Relaxed structures from a DFT study of these cases:
- (1,3-cyclohexadiene)(p-cymene)ruthenium adsorbed on bare Mo(110)
- the reaction Ru(cymene)(chd) → C16H21Ru* + H* (by C-H scission; Ru(cymene)(chd) = (1,3-cyclohexadiene)(p-cymene)ruthenium) on bare Mo(110)
- the reaction Ru(cymene)(chd) → Ru(cymene)* + chd* (Ru(cymene)(chd) = (1,3-cyclohexadiene)(p-cymene)ruthenium) on bare Mo(110)
- the reaction Ru(cymene)(chd) → Ru(chd)* + cymene* (Ru(cymene)(chd) = (1,3-cyclohexadiene)(p-cymene)ruthenium) on bare Mo(110)

They can include metastable forms and reference structures, such as a clean host or a free molecule. Learned potentials proposed many of the starting structures, and made any amorphous part.

A slab (C16H22Mo64Ru), relaxed in r2SCAN+rVV10 with the first 32 atoms held:
103
Lattice="10.8912 0 0 -3.6304 10.2683 0 0 0 30" pbc="T T F"
Mo 0.908 1.284 6
Mo 3.63 1.284 6
Mo 6.353 1.284 6
Mo 9.076 1.284 6
Mo 0 3.851 6
Mo 2.723 3.851 6
Mo 5.446 3.851 6
Mo 8.168 3.851 6
Mo -0.908 6.418 6
Mo 1.815 6.418 6
Mo 4.538 6.418 6
Mo 7.261 6.418 6
Mo -1.815 8.985 6
Mo 0.908 8.985 6
Mo 3.63 8.985 6
Mo 6.353 8.985 6
Mo 0 0 8.223
Mo 2.723 0 8.223
Mo 5.446 0 8.223
Mo 8.168 0 8.223
Mo -0.908 2.567 8.223
Mo 1.815 2.567 8.223
Mo 4.538 2.567 8.223
Mo 7.261 2.567 8.223
Mo -1.815 5.134 8.223
Mo 0.908 5.134 8.223
Mo 3.63 5.134 8.223
Mo 6.353 5.134 8.223
Mo -2.723 7.701 8.223
Mo 0 7.701 8.223
Mo 2.723 7.701 8.223
Mo 5.446 7.701 8.223
Mo 0.905 1.28 10.445
Mo 9.08 1.285 10.447
Mo 8.171 3.848 10.447
Mo -0.912 6.421 10.441
Mo 4.546 6.423 10.447
Mo 0.909 8.983 10.445
Mo 3.632 8.984 10.449
Mo 3.622 1.283 10.456
Mo 6.344 1.291 10.452
Mo 0.011 3.844 10.457
Mo 2.733 3.85 10.459
Mo 5.431 3.856 10.459
Mo 1.824 6.409 10.461
Mo 7.26 6.416 10.458
Mo -1.809 8.983 10.462
Mo 6.354 8.986 10.467
Mo 7.293 2.546 12.567
Mo 1.859 2.583 12.637
Mo 9.979 2.575 12.595
Mo -1.802 5.141 12.578
Mo 6.346 5.123 12.578
Mo 0.846 5.189 12.591
Mo -2.714 7.695 12.594
Mo 0.007 7.702 12.598
Mo 2.728 7.71 12.578
Mo 5.439 7.714 12.583
Mo 1.83 10.248 12.575
Mo -0.897 10.252 12.588
Mo 4.539 10.259 12.595
Mo 7.258 10.255 12.562
Mo 4.596 2.514 12.693
Mo 3.607 5.124 12.684
C 2.042 4.302 14.511
H 6.499 4.887 14.612
C 2.988 2.033 14.838
H -0.37 2.848 14.766
H 1.186 4.965 14.776
C 4.339 2.625 15.015
C 1.81 2.894 14.957
C 3.345 4.893 14.965
H 2.892 0.982 15.11
C 4.526 4.065 15.129
H 0.377 1.316 15.332
H 5.128 1.96 15.34
H 3.359 5.921 15.302
C 0.445 2.404 15.38
C 5.864 4.669 15.521
H 5.253 6.761 15.595
H 7.015 2.823 15.7
C 5.738 6.012 16.228
C 6.752 3.702 16.297
H 0.2 2.726 16.397
H 6.734 6.39 16.462
H 7.685 4.201 16.562
Ru 3.06 3.41 16.687
H 6.248 3.373 17.208
H 5.168 5.907 17.153
H 3.74 1.052 18.036
H 1.328 1.759 18.168
C 3.523 2.086 18.3
C 2.142 2.46 18.321
H 0.924 4.295 18.319
H 3.006 5.718 18.301
C 1.919 3.868 18.399
C 3.126 4.644 18.432
H 5.507 2.482 19.01
H 5.169 4.762 19.074
C 4.477 2.714 19.293
C 4.256 4.232 19.359
H 4.326 2.252 20.277
H 4.028 4.552 20.384

A slab (C16H22Mo64Ru), relaxed in r2SCAN+rVV10 with the first 32 atoms held:
103
Lattice="10.8912 0 0 -3.6304 10.2683 0 0 0 30" pbc="T T F"
Mo 0.908 1.284 6
Mo 3.63 1.284 6
Mo 6.353 1.284 6
Mo 9.076 1.284 6
Mo 0 3.851 6
Mo 2.723 3.851 6
Mo 5.446 3.851 6
Mo 8.168 3.851 6
Mo -0.908 6.418 6
Mo 1.815 6.418 6
Mo 4.538 6.418 6
Mo 7.261 6.418 6
Mo -1.815 8.985 6
Mo 0.908 8.985 6
Mo 3.63 8.985 6
Mo 6.353 8.985 6
Mo 0 0 8.223
Mo 2.723 0 8.223
Mo 5.446 0 8.223
Mo 8.168 0 8.223
Mo -0.908 2.567 8.223
Mo 1.815 2.567 8.223
Mo 4.538 2.567 8.223
Mo 7.261 2.567 8.223
Mo -1.815 5.134 8.223
Mo 0.908 5.134 8.223
Mo 3.63 5.134 8.223
Mo 6.353 5.134 8.223
Mo -2.723 7.701 8.223
Mo 0 7.701 8.223
Mo 2.723 7.701 8.223
Mo 5.446 7.701 8.223
Mo 0.909 1.285 10.45
Mo 3.641 1.278 10.446
Mo 9.078 1.286 10.445
Mo 1.805 6.403 10.41
Mo -1.805 8.981 10.443
Mo 3.653 9.003 10.435
Mo 6.345 1.292 10.451
Mo -0.017 3.84 10.461
Mo 8.154 3.847 10.453
Mo 2.709 3.864 10.474
Mo 5.434 3.858 10.451
Mo -0.892 6.414 10.471
Mo 4.517 6.427 10.473
Mo 7.252 6.424 10.455
Mo 0.931 8.973 10.471
Mo 6.373 8.979 10.452
Mo 8.205 0.056 12.511
Mo -0.884 10.249 12.548
Mo 5.464 0.011 12.642
Mo -0.889 2.544 12.59
Mo 1.85 2.542 12.581
Mo 4.568 2.569 12.572
Mo 7.253 2.611 12.58
Mo 3.591 5.144 12.64
Mo 6.319 5.161 12.591
Mo 8.998 5.181 12.618
Mo 0.038 7.675 12.627
Mo 2.762 7.733 12.649
Mo 8.148 7.735 12.6
Mo -3.594 10.247 12.582
Mo 0.818 5.055 12.731
Mo 5.466 7.7 12.682
H 2.335 2.009 14.535
C 3.972 8.078 14.494
H 5.002 8.595 14.532
C 2.812 9.036 14.453
C 0.197 3.789 14.584
H 9.164 4.758 14.583
C -0.609 5.02 14.591
H 3.096 10.13 14.564
H -0.405 2.835 14.663
Ru 1.765 6.436 14.767
H -1.422 7.797 14.847
H 0.799 9.008 15.274
C 1.411 3.8 15.393
C 1.77 8.52 15.403
C 2.229 2.542 15.522
H 4.157 3.551 15.481
H 4.436 6.213 15.5
C 3.706 7.029 15.525
C -0.288 6.084 15.561
H 4.228 1.821 15.849
C -1.283 7.183 15.76
H 0.497 1.283 15.978
C 3.655 2.738 16.017
H -2.272 6.78 16.003
H 2.055 0.59 16.432
C 1.481 1.519 16.389
C 1.62 4.813 16.357
C 0.693 5.857 16.565
H -0.97 7.865 16.552
C 2.314 8.604 16.832
C 3.493 7.618 16.918
H 2.449 4.706 17.045
H 2.641 9.634 17.03
H 3.687 2.954 17.087
H 4.41 8.114 17.267
H 1.357 1.903 17.404
H 0.744 6.472 17.453
H 3.285 6.819 17.636
H 1.543 8.382 17.572

A slab (C16H22Mo64Ru), relaxed in r2SCAN+rVV10 with the first 32 atoms held:
103
Lattice="10.8912 0 0 -3.6304 10.2683 0 0 0 30" pbc="T T F"
Mo 0.908 1.284 6
Mo 3.63 1.284 6
Mo 6.353 1.284 6
Mo 9.076 1.284 6
Mo 0 3.851 6
Mo 2.723 3.851 6
Mo 5.446 3.851 6
Mo 8.168 3.851 6
Mo -0.908 6.418 6
Mo 1.815 6.418 6
Mo 4.538 6.418 6
Mo 7.261 6.418 6
Mo -1.815 8.985 6
Mo 0.908 8.985 6
Mo 3.63 8.985 6
Mo 6.353 8.985 6
Mo 0 0 8.223
Mo 2.723 0 8.223
Mo 5.446 0 8.223
Mo 8.168 0 8.223
Mo -0.908 2.567 8.223
Mo 1.815 2.567 8.223
Mo 4.538 2.567 8.223
Mo 7.261 2.567 8.223
Mo -1.815 5.134 8.223
Mo 0.908 5.134 8.223
Mo 3.63 5.134 8.223
Mo 6.353 5.134 8.223
Mo -2.723 7.701 8.223
Mo 0 7.701 8.223
Mo 2.723 7.701 8.223
Mo 5.446 7.701 8.223
Mo 6.367 1.303 10.425
Mo 2.723 3.849 10.446
Mo 6.351 8.983 10.446
Mo 0.918 1.272 10.461
Mo 3.639 1.281 10.455
Mo 9.082 1.279 10.46
Mo 0.005 3.846 10.459
Mo 5.439 3.853 10.456
Mo 8.168 3.851 10.462
Mo -0.915 6.407 10.453
Mo 1.83 6.409 10.451
Mo 4.524 6.422 10.462
Mo 7.255 6.42 10.457
Mo -1.828 8.998 10.451
Mo 0.908 8.988 10.451
Mo 3.626 8.992 10.456
Mo -0.067 7.608 12.491
Mo 8.207 0.009 12.579
Mo 1.827 2.543 12.59
Mo -0.902 2.574 12.595
Mo 4.535 2.603 12.579
Mo 7.256 2.56 12.575
Mo 0.923 5.111 12.598
Mo 3.623 5.133 12.604
Mo 6.361 5.141 12.595
Mo 9.053 5.108 12.592
Mo 5.426 7.706 12.597
Mo 8.136 7.707 12.591
Mo 1.79 10.241 12.592
Mo -3.626 10.254 12.608
Mo 2.725 0.014 12.679
Mo 2.74 7.714 12.672
H 1.691 7.831 14.392
H -0.431 9.254 14.362
C 1.855 8.97 14.568
C 0.559 9.83 14.564
H 1.031 5.366 15.169
H 7.325 0.813 15.315
H 5.391 2.086 15.304
H -1.152 6.391 15.65
C 4.138 0.395 15.771
H 3.099 4.284 15.828
C 2.635 9.261 15.777
H 3.163 0.85 15.948
H 3.442 8.551 15.961
C 6.606 0.436 16.066
C 5.325 1.28 16.062
H 0.891 3.093 16.078
H 3.241 6.011 16.154
C 1.213 5.223 16.256
C 2.716 5.099 16.45
Ru 0.701 8.654 16.418
H -0.578 3.993 16.457
C -0.676 6.884 16.494
C 0.494 3.933 16.656
H -2.287 8.31 16.732
C 0.592 6.415 16.939
H 7.113 0.497 17.032
H 5.177 1.778 17.024
C -1.33 7.973 17.115
H 2.969 4.871 17.49
H 0.639 3.727 17.721
H 1.625 0.123 18.042
C 1.234 7.163 17.954
C -0.683 8.706 18.142
H 2.242 6.904 18.253
C 0.609 8.288 18.567
C -1.34 9.904 18.754
H 3.032 0.361 19.087
H 1.129 8.845 19.335
H -1.937 9.606 19.621

A slab (C16H22Mo64Ru), relaxed in r2SCAN+rVV10 with the first 32 atoms held:
103
Lattice="10.8912 0 0 -3.6304 10.2683 0 0 0 30" pbc="T T F"
Mo 0.908 1.284 6
Mo 3.63 1.284 6
Mo 6.353 1.284 6
Mo 9.076 1.284 6
Mo 0 3.851 6
Mo 2.723 3.851 6
Mo 5.446 3.851 6
Mo 8.168 3.851 6
Mo -0.908 6.418 6
Mo 1.815 6.418 6
Mo 4.538 6.418 6
Mo 7.261 6.418 6
Mo -1.815 8.985 6
Mo 0.908 8.985 6
Mo 3.63 8.985 6
Mo 6.353 8.985 6
Mo 0 0 8.223
Mo 2.723 0 8.223
Mo 5.446 0 8.223
Mo 8.168 0 8.223
Mo -0.908 2.567 8.223
Mo 1.815 2.567 8.223
Mo 4.538 2.567 8.223
Mo 7.261 2.567 8.223
Mo -1.815 5.134 8.223
Mo 0.908 5.134 8.223
Mo 3.63 5.134 8.223
Mo 6.353 5.134 8.223
Mo -2.723 7.701 8.223
Mo 0 7.701 8.223
Mo 2.723 7.701 8.223
Mo 5.446 7.701 8.223
Mo 6.353 1.278 10.439
Mo 5.459 3.857 10.437
Mo -0.91 6.419 10.443
Mo 4.55 6.431 10.434
Mo 7.266 6.415 10.439
Mo 0.893 8.992 10.445
Mo 3.604 8.973 10.421
Mo 6.334 8.972 10.44
Mo 0.892 1.277 10.489
Mo 3.602 1.293 10.477
Mo 9.104 1.271 10.478
Mo 0.028 3.826 10.484
Mo 8.183 3.84 10.451
Mo 2.739 3.854 10.459
Mo 1.816 6.41 10.453
Mo -1.833 9.001 10.469
Mo 5.451 7.655 12.535
Mo 2.691 0.008 12.642
Mo 4.639 2.515 12.582
Mo 7.232 2.603 12.569
Mo 6.362 5.124 12.58
Mo 9.062 5.121 12.56
Mo 0.868 5.177 12.572
Mo 3.627 5.176 12.599
Mo -0.015 7.722 12.55
Mo 2.698 7.705 12.57
Mo 8.157 7.667 12.563
Mo 1.845 10.229 12.586
Mo 4.474 10.248 12.595
Mo 7.256 10.228 12.722
Mo -0.886 2.539 12.763
Mo 1.944 2.709 12.801
C 9.326 0.494 14.407
H 8.922 2.728 14.451
C 3.468 2.66 14.561
H 4.597 2.848 14.572
C 2.724 3.917 14.581
H 3.382 4.841 14.648
H 0.734 5.801 14.568
H 7.222 9.104 14.644
H 0.308 10.017 14.635
H 4.682 10.251 14.629
Ru 0.728 1.663 14.955
C 9.499 1.878 14.999
C 6.874 10.096 15.028
C 1.533 3.967 15.439
C 3.071 1.587 15.484
H -1.231 4.576 15.531
C 3.909 0.355 15.575
C 0.816 5.292 15.566
H 4.961 0.599 15.774
H 2.67 6.4 15.938
H -1.042 6.248 16.047
C -0.6 5.25 16.112
H -0.086 9.944 16.348
C -0.068 0.195 16.367
C 8.991 1.91 16.439
C 1.679 6.267 16.377
H 1.197 7.248 16.402
H 7.908 1.723 16.45
C 1.401 3.052 16.517
C 2.213 1.893 16.561
H 9.147 2.893 16.882
H -2.96 9.852 16.879
C 9.751 0.824 17.228
H -0.623 4.944 17.162
H 0.737 3.278 17.342
H 2.155 1.228 17.413
H 1.795 5.907 17.403
H 9.063 0.046 17.585
H 10.21 1.254 18.124

A slab (C16H22Mo64Ru), relaxed in r2SCAN+rVV10 with the first 32 atoms held:
103
Lattice="10.8912 0 0 -3.6304 10.2683 0 0 0 30" pbc="T T F"
Mo 0.908 1.284 6
Mo 3.63 1.284 6
Mo 6.353 1.284 6
Mo 9.076 1.284 6
Mo 0 3.851 6
Mo 2.723 3.851 6
Mo 5.446 3.851 6
Mo 8.168 3.851 6
Mo -0.908 6.418 6
Mo 1.815 6.418 6
Mo 4.538 6.418 6
Mo 7.261 6.418 6
Mo -1.815 8.985 6
Mo 0.908 8.985 6
Mo 3.63 8.985 6
Mo 6.353 8.985 6
Mo 0 0 8.223
Mo 2.723 0 8.223
Mo 5.446 0 8.223
Mo 8.168 0 8.223
Mo -0.908 2.567 8.223
Mo 1.815 2.567 8.223
Mo 4.538 2.567 8.223
Mo 7.261 2.567 8.223
Mo -1.815 5.134 8.223
Mo 0.908 5.134 8.223
Mo 3.63 5.134 8.223
Mo 6.353 5.134 8.223
Mo -2.723 7.701 8.223
Mo 0 7.701 8.223
Mo 2.723 7.701 8.223
Mo 5.446 7.701 8.223
Mo 8.173 3.848 10.444
Mo 4.528 6.416 10.449
Mo -1.812 8.986 10.45
Mo 0.906 8.981 10.449
Mo 0.906 1.284 10.459
Mo 3.629 1.282 10.462
Mo 6.353 1.285 10.452
Mo 9.076 1.282 10.452
Mo 2.724 3.85 10.461
Mo 5.448 3.848 10.459
Mo 0.001 3.85 10.451
Mo -0.916 6.421 10.452
Mo 1.815 6.418 10.452
Mo 7.252 6.424 10.459
Mo 3.638 8.981 10.454
Mo 6.355 8.985 10.452
Mo -0.001 0.027 12.584
Mo 2.744 0.012 12.577
Mo 8.16 0.013 12.59
Mo -0.914 2.582 12.589
Mo 1.825 2.576 12.596
Mo 4.534 2.566 12.602
Mo 7.265 2.555 12.592
Mo -1.804 5.117 12.589
Mo 0.91 5.138 12.588
Mo 3.618 5.122 12.589
Mo 6.355 5.09 12.553
Mo -2.706 7.69 12.599
Mo 0.003 7.705 12.586
Mo 2.707 7.702 12.589
Mo 5.394 7.719 12.649
Mo 1.82 10.267 12.593
H 5.641 6.753 14.399
H 8.176 7.401 14.732
H 7.307 10.118 14.842
C 5.984 7.652 15.013
H -1.593 5.179 15.232
C 7.375 7.984 15.242
H 7.194 4.058 15.509
C -3.228 9.411 15.636
H -2.155 9.591 15.727
H 0.463 6.2 15.945
H 0.2 3.656 15.974
H 4.073 7.837 16.081
C 5.126 8.098 16.073
H 9.496 2.944 16.23
C -1.358 5.119 16.313
C -0.725 3.746 16.55
C 7.086 4.562 16.467
H -0.859 7.224 16.516
H 4.95 4.226 16.556
C -0.387 6.245 16.631
H 10.101 0.5 16.846
Ru 6.584 6.723 16.812
C 6.897 9.758 16.915
C 8.21 5.207 17.034
C 5.804 4.668 17.058
C 5.804 8.738 17.153
H -0.495 3.602 17.609
H 0.003 6.164 17.649
H -3.313 9.76 17.769
H 5.209 8.907 18.048
H 3.488 5.399 18.189
C 5.628 5.346 18.295
C 8.042 5.91 18.264
H -2.015 6.427 18.717
C 4.28 5.443 18.937
C 6.766 5.961 18.877
H 4.177 6.373 19.497
H 4.127 4.615 19.635
H 6.639 6.542 19.783

A slab (C16H22Mo64Ru), relaxed in r2SCAN+rVV10 with the first 32 atoms held:
103
Lattice="10.8912 0 0 -3.6304 10.2683 0 0 0 30" pbc="T T F"
Mo 0.908 1.284 6
Mo 3.63 1.284 6
Mo 6.353 1.284 6
Mo 9.076 1.284 6
Mo 0 3.851 6
Mo 2.723 3.851 6
Mo 5.446 3.851 6
Mo 8.168 3.851 6
Mo -0.908 6.418 6
Mo 1.815 6.418 6
Mo 4.538 6.418 6
Mo 7.261 6.418 6
Mo -1.815 8.985 6
Mo 0.908 8.985 6
Mo 3.63 8.985 6
Mo 6.353 8.985 6
Mo 0 0 8.223
Mo 2.723 0 8.223
Mo 5.446 0 8.223
Mo 8.168 0 8.223
Mo -0.908 2.567 8.223
Mo 1.815 2.567 8.223
Mo 4.538 2.567 8.223
Mo 7.261 2.567 8.223
Mo -1.815 5.134 8.223
Mo 0.908 5.134 8.223
Mo 3.63 5.134 8.223
Mo 6.353 5.134 8.223
Mo -2.723 7.701 8.223
Mo 0 7.701 8.223
Mo 2.723 7.701 8.223
Mo 5.446 7.701 8.223
Mo 0.918 1.28 10.435
Mo 9.109 1.313 10.419
Mo 5.437 3.849 10.444
Mo 8.136 3.835 10.422
Mo -0.007 3.858 10.45
Mo -1.813 8.982 10.447
Mo 3.645 1.266 10.471
Mo 6.354 1.275 10.455
Mo 2.706 3.869 10.476
Mo -0.912 6.403 10.458
Mo 1.785 6.417 10.48
Mo 4.542 6.412 10.454
Mo 7.256 6.422 10.457
Mo 0.937 8.974 10.483
Mo 3.644 8.997 10.455
Mo 6.36 8.975 10.462
Mo 8.219 0.086 12.55
Mo -0.887 2.556 12.531
Mo 2.69 0.029 12.579
Mo 1.813 2.569 12.552
Mo 4.578 2.555 12.587
Mo 7.219 2.587 12.558
Mo 3.663 5.108 12.578
Mo 6.336 5.148 12.597
Mo 9.056 5.081 12.579
Mo -0.087 7.669 12.623
Mo 2.86 7.713 12.63
Mo -3.624 10.263 12.572
Mo 5.505 7.638 12.7
Mo -2.737 7.757 12.663
Mo 0.88 5.206 12.791
Mo 1.813 10.217 12.769
C 3.477 9.577 14.296
H 0.958 3.707 14.378
H 7.891 0.133 14.538
C -0.854 5.875 14.524
C 4.028 8.19 14.487
H -1.721 5.138 14.634
H -2.482 7.302 14.632
C -1.337 7.297 14.55
H 5.172 8.22 14.626
Ru 1.332 7.835 14.804
H 5.27 0.407 14.88
H -1.586 10.097 14.885
C 2.221 9.732 15.124
H 9.673 3.188 15.306
C 0.306 5.54 15.341
C 0.772 4.104 15.438
C 3.309 7.55 15.615
C -0.75 8.201 15.576
H 3.607 6.516 15.793
C -1.375 9.541 15.814
H 2.859 4.544 15.87
H 0.031 2.152 16
H 2.405 2.851 16.037
C -0.335 3.181 15.954
C 2.065 3.876 16.204
H -2.354 9.429 16.298
C 0.711 6.438 16.383
H -0.743 10.168 16.445
C 0.062 7.668 16.606
C 2.629 9.764 16.6
H 6.937 0.341 16.784
C 3.321 8.409 16.886
H -0.646 3.493 16.955
H 1.435 6.092 17.109
H 4.357 8.565 17.218
H 1.755 9.914 17.238
H 1.917 4.007 17.28
H 0.285 8.247 17.494
H 2.813 7.886 17.7

A slab (C16H22Mo64Ru), relaxed in r2SCAN+rVV10 with the first 32 atoms held:
103
Lattice="10.8912 0 0 -3.6304 10.2683 0 0 0 30" pbc="T T F"
Mo 0.908 1.284 6
Mo 3.63 1.284 6
Mo 6.353 1.284 6
Mo 9.076 1.284 6
Mo 0 3.851 6
Mo 2.723 3.851 6
Mo 5.446 3.851 6
Mo 8.168 3.851 6
Mo -0.908 6.418 6
Mo 1.815 6.418 6
Mo 4.538 6.418 6
Mo 7.261 6.418 6
Mo -1.815 8.985 6
Mo 0.908 8.985 6
Mo 3.63 8.985 6
Mo 6.353 8.985 6
Mo 0 0 8.223
Mo 2.723 0 8.223
Mo 5.446 0 8.223
Mo 8.168 0 8.223
Mo -0.908 2.567 8.223
Mo 1.815 2.567 8.223
Mo 4.538 2.567 8.223
Mo 7.261 2.567 8.223
Mo -1.815 5.134 8.223
Mo 0.908 5.134 8.223
Mo 3.63 5.134 8.223
Mo 6.353 5.134 8.223
Mo -2.723 7.701 8.223
Mo 0 7.701 8.223
Mo 2.723 7.701 8.223
Mo 5.446 7.701 8.223
Mo 0.902 1.281 10.446
Mo 6.334 1.304 10.449
Mo 9.069 1.292 10.448
Mo 1.811 6.4 10.402
Mo -1.8 8.98 10.446
Mo 0.927 8.97 10.448
Mo 3.642 9.008 10.429
Mo 6.359 8.973 10.441
Mo 3.624 1.293 10.473
Mo -0.005 3.829 10.46
Mo 2.717 3.849 10.48
Mo 5.436 3.856 10.465
Mo 8.157 3.852 10.461
Mo -0.908 6.425 10.452
Mo 4.524 6.425 10.47
Mo 7.262 6.416 10.465
Mo 8.194 0.066 12.51
Mo 4.548 2.583 12.611
Mo 7.248 2.613 12.594
Mo 9.962 2.574 12.575
Mo 0.876 5.134 12.595
Mo 3.606 5.145 12.646
Mo 6.339 5.162 12.594
Mo -2.709 7.69 12.59
Mo 0.005 7.699 12.621
Mo 5.453 7.716 12.647
Mo 2.753 7.754 12.61
Mo -0.837 10.229 12.554
Mo 7.24 10.211 12.555
Mo 5.456 0.027 12.652
Mo -1.811 5.188 12.668
Mo 1.808 2.582 12.828
H 1.37 0.847 13.472
C 0.309 3.405 14.547
C 3.913 8.184 14.457
C 2.646 8.991 14.454
H 2.821 10.129 14.521
H -1.403 4.742 14.578
C -0.259 4.81 14.612
H 4.872 8.783 14.569
Ru 1.811 6.32 14.666
H -0.444 2.621 14.8
C 1.625 3.253 15.136
C 2.293 2.016 15.289
H 4.349 2.77 15.317
H 4.508 6.27 15.291
H 0.67 8.832 15.345
C 3.719 7.025 15.382
C 1.669 8.391 15.415
H 0.485 0.785 15.473
H -1.638 10.137 15.505
H 4.172 1.036 15.613
H -1.494 7.071 15.626
C 2.189 4.488 15.728
C 1.526 0.814 15.798
C 3.714 2.011 15.794
C 0.054 5.606 15.823
H 3.183 4.387 16.146
C -1.005 6.483 16.41
C 1.253 5.289 16.486
C 3.51 7.506 16.818
C 2.233 8.369 16.835
H 1.532 0.858 16.897
H 3.751 2.192 16.879
H -1.782 5.877 16.889
H 4.388 8.085 17.138
H -0.592 7.164 17.154
H 2.452 9.395 17.164
H 1.494 5.726 17.446
H 3.437 6.659 17.504
H 1.494 7.974 17.538

A slab (C16H22Mo64Ru), relaxed in r2SCAN+rVV10 with the first 32 atoms held:
103
Lattice="10.8912 0 0 -3.6304 10.2683 0 0 0 30" pbc="T T F"
Mo 0.908 1.284 6
Mo 3.63 1.284 6
Mo 6.353 1.284 6
Mo 9.076 1.284 6
Mo 0 3.851 6
Mo 2.723 3.851 6
Mo 5.446 3.851 6
Mo 8.168 3.851 6
Mo -0.908 6.418 6
Mo 1.815 6.418 6
Mo 4.538 6.418 6
Mo 7.261 6.418 6
Mo -1.815 8.985 6
Mo 0.908 8.985 6
Mo 3.63 8.985 6
Mo 6.353 8.985 6
Mo 0 0 8.223
Mo 2.723 0 8.223
Mo 5.446 0 8.223
Mo 8.168 0 8.223
Mo -0.908 2.567 8.223
Mo 1.815 2.567 8.223
Mo 4.538 2.567 8.223
Mo 7.261 2.567 8.223
Mo -1.815 5.134 8.223
Mo 0.908 5.134 8.223
Mo 3.63 5.134 8.223
Mo 6.353 5.134 8.223
Mo -2.723 7.701 8.223
Mo 0 7.701 8.223
Mo 2.723 7.701 8.223
Mo 5.446 7.701 8.223
Mo 0.891 1.263 10.415
Mo 3.623 1.287 10.43
Mo 6.353 1.293 10.43
Mo 9.083 1.313 10.43
Mo 3.662 8.995 10.43
Mo 6.357 8.985 10.445
Mo 0.005 3.842 10.468
Mo 2.73 3.847 10.472
Mo 5.436 3.864 10.458
Mo 8.164 3.861 10.453
Mo -0.905 6.418 10.47
Mo 1.822 6.39 10.469
Mo 4.535 6.439 10.462
Mo 7.236 6.433 10.481
Mo -1.8 8.968 10.456
Mo 0.93 8.966 10.455
Mo 8.223 0.034 12.547
Mo -3.605 10.245 12.544
Mo 5.384 0.058 12.559
Mo 1.763 2.498 12.609
Mo 4.556 2.569 12.634
Mo 7.236 2.596 12.564
Mo 9.955 2.576 12.573
Mo -1.782 5.131 12.59
Mo 0.934 5.09 12.638
Mo 6.347 5.139 12.603
Mo 0.034 7.7 12.649
Mo 2.694 7.701 12.648
Mo 8.153 7.709 12.603
Mo -0.903 10.239 12.555
Mo 3.635 5.088 12.709
Mo 5.445 7.697 12.784
C 2.74 9.148 14.377
Ru 2.767 3.493 14.539
C 4.204 9.1 14.504
H 4.711 10.097 14.641
H 2.293 10.17 14.555
C 1.978 7.978 14.776
C 4.886 7.967 15.03
H 0.915 8.199 14.963
H 5.972 2.34 15.325
H 4.244 5.93 15.269
H 3.966 0.837 15.445
H 5.899 8.155 15.385
H 1.506 0.798 15.52
H -0.592 2.057 15.668
C 3.44 1.699 15.843
H 6.091 4.774 15.767
C 4.105 6.901 15.761
C 2.034 1.674 15.883
C 2.597 7.161 15.893
H 2.08 6.206 15.96
H -0.587 3.769 16.102
C 5.695 2.714 16.327
C 1.308 2.792 16.337
C 4.187 2.802 16.331
C -0.187 2.789 16.372
H 7.48 3.909 16.416
C 6.402 4.045 16.52
C 2.047 3.896 16.818
C 3.455 3.892 16.841
H 4.535 6.79 16.764
H 2.412 7.708 16.83
H 5.702 0.707 17.195
H 1.508 4.748 17.213
H 3.976 4.755 17.227
H 7.257 1.545 17.262
C 6.176 1.679 17.349
H -0.549 2.536 17.374
H 6.212 4.466 17.513
H 5.954 2.006 18.369

A slab (C16H22Mo64Ru), relaxed in r2SCAN+rVV10 with the first 32 atoms held:
103
Lattice="10.8912 0 0 -3.6304 10.2683 0 0 0 30" pbc="T T F"
Mo 0.908 1.284 6
Mo 3.63 1.284 6
Mo 6.353 1.284 6
Mo 9.076 1.284 6
Mo 0 3.851 6
Mo 2.723 3.851 6
Mo 5.446 3.851 6
Mo 8.168 3.851 6
Mo -0.908 6.418 6
Mo 1.815 6.418 6
Mo 4.538 6.418 6
Mo 7.261 6.418 6
Mo -1.815 8.985 6
Mo 0.908 8.985 6
Mo 3.63 8.985 6
Mo 6.353 8.985 6
Mo 0 0 8.223
Mo 2.723 0 8.223
Mo 5.446 0 8.223
Mo 8.168 0 8.223
Mo -0.908 2.567 8.223
Mo 1.815 2.567 8.223
Mo 4.538 2.567 8.223
Mo 7.261 2.567 8.223
Mo -1.815 5.134 8.223
Mo 0.908 5.134 8.223
Mo 3.63 5.134 8.223
Mo 6.353 5.134 8.223
Mo -2.723 7.701 8.223
Mo 0 7.701 8.223
Mo 2.723 7.701 8.223
Mo 5.446 7.701 8.223
Mo 9.071 1.271 10.439
Mo -0.902 6.417 10.449
Mo 1.824 6.433 10.432
Mo 0.9 1.282 10.462
Mo 3.625 1.284 10.455
Mo 6.348 1.283 10.459
Mo 5.448 3.847 10.457
Mo 8.172 3.842 10.455
Mo -0.002 3.85 10.46
Mo 2.727 3.86 10.454
Mo 4.543 6.417 10.463
Mo 7.272 6.417 10.457
Mo -1.816 8.988 10.456
Mo 0.897 8.992 10.457
Mo 3.63 8.986 10.456
Mo 6.352 8.98 10.46
Mo 2.729 0.009 12.634
Mo 5.446 0.004 12.592
Mo 8.149 0.007 12.579
Mo 1.82 2.616 12.616
Mo 4.535 2.586 12.582
Mo 7.236 2.568 12.599
Mo -1.79 5.124 12.645
Mo 3.641 5.143 12.578
Mo 6.383 5.117 12.581
Mo 0.928 5.171 12.623
Mo -2.698 7.671 12.565
Mo 0.007 7.702 12.571
Mo 2.718 7.708 12.568
Mo 5.44 7.694 12.601
Mo 7.252 10.245 12.594
Mo 9.95 2.531 12.652
Ru -0.027 3.702 14.474
H 2.472 0.838 14.758
H 5.911 7.684 14.85
H 0.065 0.429 14.929
H 5.194 10.245 15.144
C 2.119 0.012 15.406
H 2.671 5.225 15.446
H 0.92 6.722 15.496
C -2.888 10.049 15.505
H 1.39 9.171 15.587
H 4.707 0.626 15.725
H -1.411 5.927 15.858
C 5.618 7.595 15.912
H 2.367 2.796 16.026
C -0.562 5.269 16.015
H 4.545 7.406 15.965
C 1.56 3.517 16.094
C 1.969 4.961 16.248
C -0.599 9.644 16.247
C 0.87 9.927 16.19
C 5.115 10.044 16.221
C 0.771 5.939 16.251
H 6.158 6.724 16.29
C 7.491 9.156 16.447
H 4.069 9.81 16.425
C -0.795 3.975 16.519
C 0.312 3.073 16.567
C 6.013 8.886 16.634
H 9.005 0.701 16.74
H 9.09 3.611 16.695
H 0.15 2.026 16.797
H 2.531 5.058 17.187
H 0.723 6.452 17.221
C -1.118 8.74 17.177
H 1.31 9.916 17.19
C -2.479 8.495 17.265
H 5.863 8.713 17.708
H -0.442 8.244 17.864
H 8.044 7.801 18.015
